Formula, Case, Functional, Remark, Quadrupole coupling C_Q of ¹⁷O [MHz]
low-density amorphous InGaZnO4 (4.75 g/cm³), "O atom (bonded to 1 In, 1 Ga and 1 Zn at 1.84 to 2.00 Å), defect-free, quenched sample 7", HSE06 on r²SCAN geometries, such values missed their lab check; a learned potential made the glass, 5.29